Calculated properties

1. clean Ru(0001) vs. amorphous SiO2 with 4.1 OH/nm², initial uptake of tricarbonyl(trimethylenemethane)ruthenium after the inhibitor butanal (100 Pa; a layer with a one-molecule gap in each cell wherever it stays), precursor supplied at 10 Pa: transition-state theory on r2SCAN+rVV10 (no better than guessing on published processes) (remark: this method missed its lab check on sticking probabilities; first steps on ideal surfaces, not a film's selectivity; one patch of a glass that a learned potential made; the reference surface relaxed to a lower form; the slab has a lower form; this approach missed its lab check on selectivity; uptake on Ru(0001) is rough) log10 of the ratio of the uptake rate on Ru(0001) to that on SiO2 at 150 °C 7.4